reaction W((CH3)3CN)2(N(CH3)2)2(g) + 6 H2O2(g) → W(s) + 12 CO(g) + 21 H2(g) + 2 N2(g) | r2SCAN+rVV10//rev-vdW-DF2 (remark: this method missed its lab check, putting depositions too far uphill) | electronic reaction energy ΔE$_{r}$ 7.44 eV | thermodynamic driving force as ΔG of reaction at 200 °C, each gas at 1 bar -15.37 eV | thermodynamic driving force as ΔG of reaction at 300 °C, each gas at 1 bar -19.09 eV | thermodynamic driving force as ΔG of reaction at 400 °C, each gas at 1 bar -22.84 eV